Simulation summary

We ran HSE06 on RbLiS [P4/nmm, tetragonal] and found that its calculated min. direct gap is 3.91 eV and its calculated E_gap with SO coupling is 3.80 eV.